Compound & Symmetry & Case & Method & Remark & Result \\
\hline
ordered AgBSe$_{0.5}$S$_{1.5}$ & C2 & (001) surface, terminated by Ag over Se, from the bulk band edges & HSE06 & - & ionisation energy 5.3 eV \\
strontium aluminum niobate & Fm$\bar{3}$m & Nb$_\text{Al}$ defect & r²SCAN with HSE06 band edges & further charges may be stable & number of unpaired electrons in the +2 charge state 0.00; number of unpaired electrons in the +1 charge state 1; number of unpaired electrons in the 0 charge state 2; number of unpaired electrons in the -1 charge state 3 \\